Computed values

Sr2Pt2Al in P21/c, monoclinic
functional: r²SCAN
shear modulus: 32 GPa
modulus of elasticity: 84 GPa

L12 VAl3
functional: r²SCAN
shear modulus: 71 GPa
modulus of elasticity: 173 GPa